Computed values

formula, space group, theory, remark, ΔE vs. Pnnm order [meV per atom]
monoclinic Ba2SO, Cc, DFT-LDA, doubtful: it includes the strain energy of another functional's geometry, 3.868